When CoZrP (Pnma) is calculated with r2SCAN, the net magnetic moment μ is 0.00 μB per atom.